DFT results

We ran r2SCAN meta-GGA on the CoHfSi(201) surface (space group #62) and found that its surface energy is 2.4 J/m2.
We ran DFT (PBEsol) on the Sc5Te2(151) surface (space group #63) and found that its surface energy is 1.1 J/m2.